Calculated properties

With r²SCAN+rVV10, we obtain for O-deficient, Y-doped monoclinic ZrO2 (P21/c), 6.25% of cation sites holding Y and 1.56% of O sites empty for charge neutrality (polar-phase (001) in-plane lattice, ε_∥ = +1%, this phase in its lowest-energy epitaxial orientation, single quasirandom Zr30Y2O63 supercell) a density of 5.717 g/cm³ and an effective polar phonon frequency of 337 cm-1. Calculations on CO2 on the (0001) surface of cobalt with rev-vdW-DF2 (remark: this method missed its lab check) yield an adsorption energy (negative if bound) of -0.16 eV and a formation energy (against H2O(g), CH4(g) and H2(g)) of 1.83 eV. Calculations on the reaction [C2H3O2]* + HfCp2Cl2 → Cl* + [C2H3O2]Hf(C5H5)2Cl* (HfCp2Cl2 = dichlorobis(cyclopentadienyl)hafnium) at a full inhibitor layer of acetic acid (bound by AcOH → C2H3O2* + ½ H2; 7.4 per nm²), less one molecule per cell, on bare W(110) surface (1.48 nm² supercell, gas pressure 10 Pa) with transition-state theory on r²SCAN+rVV10 (remark: not checked against measurements; a structure isn't fully relaxed; an upper limit; from a constrained structure, not a true saddle; the final products' energy is unknown; the true top may be higher; with estimated vibrations) yield a log10 of the net rate per site in s⁻¹, ignoring competing reactions (150 °C) of -22.0, a log10 of the net rate per site in s⁻¹, ignoring competing reactions (250 °C) of -18.1 and a log10 of the net rate per site in s⁻¹, ignoring competing reactions (350 °C) of -15.5. With rev-vdW-DF2 with HSE06 band edges, we obtain for La_Ga in alpha-gallium mononitride (each chemical potential set to the energy per atom of the pure element) (remark: not converged with the cell's size; not checked against measurements) a formation energy with Fermi level in mid gap of 0.63 eV and a most stable charge with Fermi level in mid gap of 0.00 e. Calculations on SiF3I/NiSi2(111) (Si-terminated) with detailed balance with unit sticking on r²SCAN+rVV10//rev-vdW-DF2 (remark: the same calculation in rev-vdW-DF2 missed its lab check on binding energies) yield a log10 of the desorption rate constant in s⁻¹ (200 °C) of 12.9, a log10 of the desorption rate constant in s⁻¹ (300 °C) of 13.4 and a log10 of the desorption rate constant in s⁻¹ (400 °C) of 13.7. With DD-PBE0 on HSE06 geometries, we obtain for a vacancy of In in zinc-blende InP (F-43m) (charge 0, spin 1/2, about Cs symmetry, nucleus: In with 3 P at 2.59 to 2.70 Å and 1 In at 3.09 Å, 3.65 Å from the atom with the most spin, mean of 2 alike) (remark: a lower, rearranged state exists; the state is in doubt) a net spin on the atom (in its Voronoi cell) of 0.063 electrons. Calculations on O_i defect in amorphous In-Ga oxide, cation ratio In:Ga = 2:1 (at a site where it rests at charge 0 as a peroxide ion, with O bonded to In at 2.18 Å, In at 2.23 Å, In at 2.26 Å, and O bonded to In at 2.17 Å, In at 2.43 Å, In at 2.56 Å) with DD-PBE0 (remark: a learned potential made the glass; not checked against measurements, and a related check on crystals missed; a single hole may be bound too weakly; one site in one model) yield a transition level below conduction band (0/-1) of 0.65 eV, a transition level below conduction band (-1/-2) of 1.59 eV, a transition level above valence band (0/-1) of 2.69 eV and a transition level above valence band (-1/-2) of 1.76 eV. Calculations on an O vacancy (charge +1; the missing O was bonded to 1 In, 2 Ga and 1 Zn; nearest metals Ga at 1.8 Å, Zn at 2.1 Å, In at 2.3 Å, Ga at 2.3 Å and Ga at 3.4 Å) in amorphous form of InGaZnO4 with LAK on r²SCAN geometries (remark: not checked against measurements; a learned potential made the glass; it may ionize in a larger cell; this form is never the stable one in HSE06) yield a standard deviation of the whole ESR pattern from In, Ga and H hyperfine splittings of 81.6 mT, a standard deviation of the whole ESR pattern from In, Ga and H hyperfine splittings (without the nucleus that adds most) of 45.5 mT and a participation ratio of the spin (as a share of a cell of about 170 atoms) of 0.056. With RPBE + dilute-defect thermodynamics with r²SCAN vibrations, we obtain for Al_i in platinum dialuminide (PtAl2) (Fm-3m, No. 225) (non-split, open-site interstitial, lowest E_f of those found) (remark: not checked against measurements) a log10 of the equilibrium concentration per lattice site at 400 °C (stoichiometric crystal) of -4.9, a log10 of the equilibrium concentration per lattice site at 400 °C (0.2 at.% excess Al) of -2.7 and a log10 of the equilibrium concentration per lattice site at 400 °C (0.2 at.% excess Pt) of -6.2. Calculations on the transition state for the gas-phase protolysis reaction SiHCl3 + HN(CH3)2 → SiHCl2N(CH3)2 + HCl (along the singlet reaction coordinate) with ωB97X-D3(BJ) yield a H-Cl distance (forming bond) of 1.71 Å and a H-Cl Mayer bond order (forming bond) of 0.47. Calculations on an O vacancy holding one H (charge 0; as H on metal; the missing O was bonded to 2 Ga and 2 Zn; nearest metals Zn at 1.4 Å, Ga at 1.9 Å, Ga at 2.3 Å, Zn at 2.6 Å and Zn at 3.0 Å) in amorphous In-Ga-Zn oxide (In:Ga:Zn = 1:1:4) with HSE06 hybrid DFT (remark: not checked against measurements; a learned potential made the glass) yield an energy relative to the mean of the two neighbouring charge states (positive if this form is never stable) of 1.19 eV. Calculations on CF3COOH adsorbed on bare RuO2(110) (coverage 0.85 per nm², intact) with vdW-DF2 (remark: the same calculation in r2SCAN+rVV10 missed its lab check; at best metastable, as a reacted form is lower in r2SCAN+rVV10) yield an adsorption energy (negative if bound) of -1.07 eV. Calculations on the elementary step SiHI3* → SiHI2* + I* at the Co/Si-terminated (100) surface of CoSi with harmonic transition-state theory on optB88-vdW//rev-vdW-DF2 (remark: the same calculation in rev-vdW-DF2 missed its lab check on barriers; the barrier may be too low, as DFT didn't follow the whole path; it probably has a faster way to split) yield a log10 of the backward rate constant in s⁻¹ (300 °C, per site at unit coverages) of 6.5 and a log10 of the reaction probability per collision from the gas (300 °C) of 0.0. With r²SCAN+rVV10, we obtain for a free-standing (111) film of 5 cation layers cut from polar orthorhombic (Pca21) ZrO2 (polar axis c, with 1 HF taken up on each face per 46 Å² cell) (remark: not checked against measurements; it may have no barrier to the lower form; only metastable) a mean bond length in cation layer 1 (counted from the polarization's positive face) of 2.116 Å, a mean bond length in cation layer 2 (counted from the polarization's positive face) of 2.140 Å, a mean bond length in cation layer 3 (counted from the polarization's positive face) of 2.139 Å, a mean bond length in cation layer 4 (counted from the polarization's positive face) of 2.135 Å and a mean bond length in cation layer 5 (counted from the polarization's positive face) of 2.120 Å. Calculations on an O atom (bonded to 4 Zn; 3.75 Å from the defect) at interstitial H (charge +1; as a hydroxyl; nearest metals Zn at 2.3 Å, Zn at 2.4 Å, Ga at 2.5 Å, Zn at 2.5 Å and Zn at 2.6 Å) in a-GaZnO (Ga:Zn = 1:2) with r2SCAN meta-GGA (remark: such values missed their lab check; a learned potential made the glass) yield a quadrupole coupling C_Q of ¹⁷O of 4.65 MHz and a field-gradient asymmetry η of 0.15. With r²SCAN+rVV10//rev-vdW-DF2, we obtain for CH3CH2CH2CH2 on the (211) surface of rhodium (remark: the same calculation in rev-vdW-DF2 missed its lab check; the slab's lower magnetic state isn't used) a formation energy (against CH4(g) and H2(g)) of 1.72 eV.